r2SCAN on HSE06 geometries run on periclase (MgO), magnesium vacancy adjacent to a sodium-on-magnesium substitution, charge -1, spin 1, about C2v symmetry, nucleus: Mg with 6 O at 2.04 to 2.15 Å, 2.15 Å from the atom with the most spin, mean of 4 alike finished: ²⁵Mg quadrupolar coupling constant CQ = 3.53 MHz, local spin population from Voronoi analysis = -0.006 electrons
HSE06 ΔSCF on r2SCAN+rVV10 geometries run on silanol-terminated SiO2 (α-cristobalite, (101) face) with 4.9 single ≡Si–OH sites per nm², C atom (in C3H9O4Si; bonded to 3 H and O) of the adsorbed product of the step O-SiHMe(OEt)* + O3 → O-SiH(OEt)(OOOMe)* (earlier: SiHMe(OEt)2 binds at O-H and loses OEt as EtOH), surface concentration Γ = 0.61 nm⁻² (remark: not checked against measurements; the product may have lower forms) finished: core-level C 1s binding-energy shift (relative to C bonded to 3 H and Si in gaseous SiHMe(OEt)2) = 1.91 eV
DFT (r2SCAN) run on amorphous phase of In-Ga-Zn-O with 1:3:2 cation stoichiometry, Ga atom (bonded to 5 O; 2.02 Å from the defect) at an O vacancy (charge +2; the missing O was bonded to 2 Ga and 1 Zn; nearest metals Ga at 2.0 Å, Zn at 2.2 Å, Ga at 2.2 Å, Ga at 2.9 Å and Ga at 2.9 Å) (remark: not checked against measurements; a learned potential made the glass; without the cell's charged background, about 0.2 eV higher per unit of positive charge; with the core hole its sign may differ) finished: initial-state ΔBE(Ga 1s) vs. the Ga mean in the defect-free film = 0.71 eV, initial-state gallium 1s core-electron binding energy minus that of the same atom without the defect = 0.72 eV
BEEF-vdW + harmonic transition-state theory on rescaled rev-vdW-DF2 geometries and vibrations run on outward diffusion of F at the Al-terminated θ-CuAl2(001) surface, 1.4 F atoms/nm², from its most stable site up to 2.15 Å deep to that on the surface (remark: not checked against measurements) finished: log₁₀[k(200 °C)/s⁻¹] = 6.5, log₁₀[k(300 °C)/s⁻¹] = 7.7, log₁₀[k(400 °C)/s⁻¹] = 8.5
HSE06 (relaxed in HSE06) run on Cl on O's site in amorphous Ga-Zn oxide (Ga:Zn = 1:5), at an O site originally bonded to Ga at 1.80 Å, Ga at 1.82 Å, Zn at 1.96 Å (remark: a learned potential made the glass; not checked against measurements; one site in one model; one of its charges may have a lower form; the ion has left its site, so it's more like an interstitial near a neutral vacancy; includes a lasting rearrangement of the glass) finished: (1+/1-) thermodynamic transition level below the conduction band edge = -0.46 eV
PBEsol ΔSCF on r2SCAN geometries run on baddeleyite-type HfO2, silicon-on-hafnium substitution adjacent to a scandium-on-hafnium substitution, charge -1, atom: O with 1 Si at 1.63 Å, 1 Hf at 2.04 Å and 1 Sc at 2.17 Å, 1.6 Å from the defect (remark: such values missed their lab check) finished: O 1s core-level shift relative to the same site in the perfect crystal = 0.56 eV, O 1s binding energy minus its site-averaged value in the defect-free lattice = 0.33 eV
PBEsol on HSE06 geometries run on HfSiO4 (I41/amd), B on Si's site next to Y on Hf's site, charge -1, spin 1/2, about Cs symmetry finished: net spin magnetization summed over all B sites = -0.01 electrons, net spin magnetization summed over all Hf sites = 0.01 electrons, net spin magnetization summed over all O sites = 0.99 electrons, net spin magnetization summed over all Si sites = 0.00 electrons, net spin magnetization summed over all Y sites = 0.01 electrons
rev-vdW-DF2 run on clean Co(0001), ordered monolayer of the sulfonic acid C6H6O3S (R-SO3H → RSO3* + ½ H2, R = phenyl) (remark: this kind of calculation missed its lab check) finished: packing density with the lowest energy per molecule among 3.17, 3.81 and 4.76 = 4.76 molecules/nm²
ωB97M-V//ωB97X-D3(BJ) run on gaseous Cr(CO)4(OH2), name: aquatetracarbonylchromium (remark: not checked against measurements) finished: EA_ad = 0.99 eV, first VDE of the corresponding monoanion = 1.60 eV
r2SCAN+rVV10//rev-vdW-DF2 run on HCOO adsorbed on Ir(211) already carrying 1.8 CH2CHCH2 adsorbates per square nanometre, 1.09 nm² of surface per periodic cell (remark: the same calculation in rev-vdW-DF2 missed its lab check on clean surfaces) finished: formation energy relative to H2O(g), CH4(g) and H2(g) = 0.54 eV, change in adsorption energy relative to the clean surface (positive = weaker binding) = 0.08 eV
LAK on r2SCAN geometries run on amorphous indium-zinc oxide (1:3 In:Zn), O atom (bonded to 2 In and 2 Zn; 3.23 Å from the defect) at an O vacancy holding one H (charge -1; as H on metal; the missing O was bonded to 1 In and 3 Zn; nearest metals Zn at 1.9 Å, Zn at 2.1 Å, Zn at 2.1 Å, In at 2.2 Å and Zn at 3.1 Å) (remark: such values missed their lab check; a learned potential made the glass; it may ionize in a larger cell; metals trap two of the electrons, and in HSE06 such forms are almost never as stable as charge +1) finished: ¹⁷O quadrupole coupling C_Q (eQV_zz/h) = -1.67 MHz
hybrid DFT (HSE06) run on wurtzite AlN (P63mc), B on Al's site next to interstitial N, charge 0, spin 1/2, about Cs symmetry, nucleus: N with 1 B at 1.64 Å and 3 Al at 1.91 to 1.95 Å, 2.59 Å from the atom with the most spin, mean of 2 alike finished: ¹⁴N Fermi contact hyperfine constant = 6.80 MHz, ¹⁴N anisotropic hyperfine constant b (A∥ = a + 2b) = 1.40 MHz, e²Qq/h (¹⁴N) = 1.46 MHz, η_EFG = 0.06, local spin population from Voronoi analysis = 0.025 electrons, site-projected net spin of s character (PAW sphere) = 0.003 electrons
harmonic transition-state theory on optB88-vdW//rev-vdW-DF2 run on reaction Mo((CH3)3CN)2Cl2* → Mo(CH3C(CH2)(CH3)N)((CH3)3CN)Cl2* + H* on Mo(110) precovered with 2.3 (CH3)3CN per nm², 1.75 nm² of surface per periodic cell (remark: the same calculation in rev-vdW-DF2 missed its lab check on clean surfaces' barriers; may be too fast, as any rise to the separated fragments isn't counted) finished: base-10 logarithm of the reaction probability per incident gas molecule at 300 °C, if not blocked by the layer = 0.0
PBEsol on HSE06 geometries run on beta-Ga2O3 (No. 12), gallium vacancy adjacent to a titanium-on-gallium substitution, charge +1, spin 1/2, on the Ga site with 4 O at a mean 1.84 Å and the Ga site with 4 O at a mean 1.84 Å, about C2 symmetry, nucleus: Ti with 6 O at 1.86 to 2.05 Å, part of the defect, 3.67 Å from the atom with the most spin (remark: transition-metal guests' couplings missed their lab check; the ground state is unsure; may be spin-contaminated) finished: A_iso(⁴⁷Ti) = -2.92 MHz, dipolar hyperfine constant T for ⁴⁷Ti (A∥ = a_iso + 2T) = 0.18 MHz
r2SCAN+rVV10 run on Nb2O5 (amorphous), reaction Nb-O + CH3OH → Nb-OCH3 + H-O of one molecule with one Nb-O bond, attack on Nb bonded to 5 O, cleaving one typical 1.83 Å bond to O that bridges 2 Nb at 136° (remark: this method missed its lab check on reaction energies; a learned potential made the glass; other bonds change too; the search is unsure in glasses with a metal; the attacked bond doesn't fully break; includes a lasting rearrangement of the glass; the search may have missed a lower form) finished: overall reaction energy from the free gas molecule and guest-free glass to the product (negative if downhill) = -0.20 eV
DFT (r2SCAN) run on 4H-CSi (No. 186), carbon vacancy adjacent to a phosphorus-on-carbon substitution, both on k sites of C, spin moment 0 μB in charge state +3 and 1 μB in charge state +2 (remark: the pair isn't bound at some charges; such energies were too low in their lab check) finished: vertical PL energy, conduction band electron captured by the defect at q = +3 = 1.61 eV, vertical optical transition energy for hole ionization at q = +3 = 1.00 eV
TASK run on C_Si close to the SiO2–Si3N4 interface, layer: amorphous SiO2, distance from interface 2: 1.8 Å, bonded atoms: 1 N + 3 O (remark: one site in one model; includes a wider rearrangement of the stack; its depth differs with its charge; the same calculation in HSE06 missed its lab check) finished: 0/-2 CTL referenced to the VBM of amorphous Si3N4 = 3.78 eV
HSE06 ΔSCF on r2SCAN geometries run on amorphous indium-gallium oxide (1:5 In:Ga), O atom (neighbours Ga at 1.90 Å (which has 4 O), Ga at 1.97 Å (3 O), In at 2.12 Å (6 O); 2.34 Å from the defect) at an O vacancy with one H 2.9 Å away (charge -1; as H on metal; the missing O was bonded to 4 Ga; the metals nearest to the vacant site are Ga at 1.4 Å, Ga at 1.5 Å, Ga at 2.4 Å, Ga at 3.5 Å and Ga at 3.8 Å) (remark: not checked against measurements; a learned potential made the glass; metals trap two of the electrons, and in HSE06 such forms are almost never as stable as charge +1; without the cell's charged background, about 0.2 eV higher per unit of positive charge) finished: ΔBE(O 1s) relative to the O mean in the defect-free film = -0.98 eV
CCSD(T)//ωB97X-D3(BJ) run on the gas-phase protolysis Si(NH2)(OCH3)3 + NH3 → Si(NH2)2(OCH3)2 + CH3OH (remark: the same calculation in ωB97M-V missed its lab check on activation energies) finished: activation enthalpy ΔH‡ at 298 K for the singlet pathway from isolated reactants = 110.3 kJ mol⁻¹
DFT (r2SCAN) run on amorphous phase of In-Ga-Zn-O with 5:1:6 cation stoichiometry, O atom (bonded to 2 In and 2 Zn; 3.21 Å from the defect) at interstitial H (charge -1; as H on metal; nearest metals Zn at 1.7 Å, Zn at 1.9 Å, In at 2.3 Å, Zn at 2.5 Å and Zn at 3.1 Å) (remark: such values missed their lab check; a learned potential made the glass; usually not the lowest form at this charge; includes a lasting rearrangement of the glass) finished: ¹⁷O quadrupole coupling C_Q (eQV_zz/h) = 1.32 MHz, quadrupolar asymmetry = 0.81
DFT (r2SCAN) run on amorphous indium-gallium oxide (1:2 In:Ga), In atom (bonded to 5 O; 3.60 Å from the defect) at an O vacancy holding one H (charge +1; as H on metal; the missing O was bonded to 3 Ga; nearest metals Ga at 1.7 Å, Ga at 1.9 Å, Ga at 2.2 Å, In at 3.2 Å and Ga at 3.7 Å) (remark: not checked against measurements; a learned potential made the glass; includes a lasting rearrangement of the glass; without the cell's charged background, about 0.2 eV higher per unit of positive charge; with the core hole its sign may differ) finished: initial-state ΔBE(In 1s) vs. the In mean in the defect-free film = 0.38 eV, initial-state indium 1s core-electron binding energy minus that of the same atom without the defect = 0.43 eV
r2SCAN with semicore states run on amorphous In-Zn oxide (In:Zn = 5:1), O atom (bonded to 3 In at 2.05 to 2.11 Å), defect-free, quenched sample 7 (remark: such values missed their lab check; a learned potential made the glass) finished: ¹⁷O quadrupole coupling C_Q (eQV_zz/h) = 5.55 MHz
G0W0@ωB97X-D3(BJ)//ωB97X-D3(BJ) run on gaseous Ti(OEt)4, name: tetraethoxotitanium (remark: not checked against measurements) finished: ionisation energy of occupied level 13, counted from the highest, degenerate levels grouped = 29.8 eV
DD-r2SCAN + one-dimensional multiphonon theory with HSE06 coupling run on wurtzite GaN (P63mc), interstitial H next to interstitial N, net spin 1 μB at charge +1 and 0 μB at charge 0 (remark: other routes probably dominate; depends on where the coupling is taken; such values missed their lab check badly, and real capture can be far faster) finished: electron-capture cross section of the +1 charge state at 300 K, direct multiphonon process = 5.7e-18 cm²
DFT (r2SCAN) run on amorphous phase of In-Ga-Zn-O with 3:1:2 cation stoichiometry, Zn atom (bonded to 5 O; 3.51 Å from the defect) at an O vacancy with one H 2.8 Å away (charge -1; as H on metal; the missing O was bonded to 1 In, 1 Ga and 2 Zn; the metals nearest to the vacant site are Ga at 1.5 Å, In at 1.8 Å, Zn at 2.7 Å, Zn at 2.9 Å and Zn at 3.0 Å) (remark: such values missed their lab check; a learned potential made the glass; it may ionize in a larger cell; metals trap two of the electrons, and in HSE06 such forms are almost never as stable as charge +1) finished: zinc-67 quadrupolar coupling C_Q = -19.9 MHz, quadrupolar asymmetry = 0.69
r2SCAN+rVV10 run on Si(111), with one OH on each top Si atom, band of the rock of CH3 bonded to Si (the highest in wavenumber of 3 such; 3 modes per cell) at the reacting site after the step O-H* + SiMe3(NMe2) → O-SiMe3* + HNMe2, 1.2 nm² cell (remark: an idealized termination; the product may have lower forms) finished: relative contribution of the named vibration to the band = 73 %
ωB97M-V//ωB97X-D3(BJ) run on post-reaction complex of the gas-phase protolysis PtF6 + CH3CH2OH → Pt(CH3CH2O)F5 + HF, triplet spin state (remark: not checked against measurements; strong spin-orbit coupling is left out) finished: relative enthalpy ΔH at 298 K (isolated reactants taken as zero) = -202.2 kJ mol⁻¹
DFT (r2SCAN) run on amorphous gallium-zinc oxide (5:1 Ga:Zn), Ga atom (bonded to 4 O; 3.51 Å from the defect) at an O vacancy (charge 0; the missing O was bonded to 3 Ga; nearest metals Ga at 1.4 Å, Ga at 1.6 Å, Ga at 2.0 Å, Ga at 2.8 Å and Zn at 3.1 Å) (remark: not checked against measurements; a learned potential made the glass; with the core hole its sign may differ) finished: initial-state ΔBE(Ga 1s) vs. the Ga mean in the defect-free film = -0.29 eV, initial-state gallium 1s core-electron binding energy minus that of the same atom without the defect = -0.07 eV
DFT (r2SCAN) run on a-In2O3, In atom (with a share of the trapped electrons; neighbours O at 2.06, 2.15, 2.28 and 2.52 Å; nearest metal In at 2.83 Å; 3.98 Å from the defect) at interstitial H (charge -1; as a hydroxyl; nearest metals In at 2.6 Å, In at 2.7 Å, In at 2.9 Å, In at 3.2 Å and In at 3.2 Å) (remark: a learned potential made the glass; metals trap two of the electrons, and in HSE06 such forms are almost never as stable as charge +1; includes a lasting rearrangement of the glass) finished: additional s electron count in the atom's sphere compared with its defect-free value = 0.14
a mean-field microkinetic model on RPBE//rev-vdW-DF2 (worse than guessing on published processes) run on thermal ALD of ScSi on Sc/Si-terminated ScSi(010) (axes c < a < b) from ScCp3, then SiCl4, then H2, doses: 10 Pa for 2 s then 100 Pa for 10 s then 100 Pa for 10 s, with 5 s purges (remark: this model missed its lab check; the model has no silicide that is richer in Si; the precursor already loosens a ligand as it lands; the model has no sink for the precursor's carbon, so any that stays limits growth; some by-products' volatility is assumed; saturation is unsure, as dense layers rebuild the surface; no growth of ScSi, with solid C favoured; that may be false, as this functional puts deposition too far uphill) finished: net growth per cycle (GPC) of Sc at 300 °C = 0.00 atoms/nm²
hybrid DFT (HSE06) run on O on N's site with added H near the interface of Al2O3 on GaN(0001), 0.9 Å deep in GaN, interface 1, Ga-face (0001) GaN/Al2O3 (remark: one site in one model) finished: net magnetic moment (spin only) in charge state 0 = 0.00 μB
r2SCAN+rVV10 run on short-circuited Cr/o-ZrO2/Cr heterostructure (polar Pca2_1 phase, all layers (111)-oriented), film 6 cation planes thick, Cr (bcc) strained to fit the film, abrupt monodomain interfaces, cubic-fluorite reference for polarization, planes numbered starting from the interface P leaves (remark: not checked against measurements; the electrode is strained by up to 6.5%; an electrode reconstructed) finished: out-of-plane polar cation–anion displacement δz in cation plane 1 = 0.19 Å, out-of-plane polar cation–anion displacement δz in cation plane 2 = 0.20 Å, out-of-plane polar cation–anion displacement δz in cation plane 3 = 0.20 Å, out-of-plane polar cation–anion displacement δz in cation plane 4 = 0.19 Å, out-of-plane polar cation–anion displacement δz in cation plane 5 = 0.20 Å, out-of-plane polar cation–anion displacement δz in cation plane 6 = 0.24 Å